DFT results

Calculations on XeBr2 in I4/mmm with DFT (LDA) yield a frequency of the lowest Γ-point optical mode (negative values denote imaginary frequencies) of 55.41 cm^-1.
With DFT-PBEsol, we obtain for Rh10SnPb in C2/m (-2% uniaxial strain along [100]) a frequency of the lowest Γ-point optical mode (negative values denote imaginary frequencies) of 69.25 cm^-1.
With hybrid DFT (HSE06), we obtain for LuSc3In4 in I4/mmm a frequency of the lowest Γ-point optical mode (negative values denote imaginary frequencies) of 36.29 cm^-1.
With PET-OMat-S (machine-learned potential), we obtain for Ta8Cd in I4/mmm a frequency of the lowest Γ-point optical mode (negative values denote imaginary frequencies) of 62.13 cm^-1.
With DFT-PBEsol, we obtain for SnFe3Ge2 in P6/mmm a frequency of the lowest Γ-point optical mode (negative values denote imaginary frequencies) of 88.16 cm^-1.
With DFT-PBEsol, we obtain for Rb5LiSOTe in P4mm a frequency of the lowest Γ-point optical mode (negative values denote imaginary frequencies) of 34.63 cm^-1, an average ε∞ of 3.265 and a directionally averaged long-wavelength refractive index of 1.807.
Calculations on MgAg2TiSe4 in I-4 with DFT-PBEsol yield a frequency of the lowest Γ-point optical mode (negative values denote imaginary frequencies) of 22.76 cm^-1, an average ε∞ of 8.848 and a directionally averaged long-wavelength refractive index of 2.974.
Calculations on Sr3V2O6 in I4/mmm with PET-OMat-S (machine-learned potential) yield a frequency of the lowest Γ-point optical mode (negative values denote imaginary frequencies) of 88.43 cm^-1.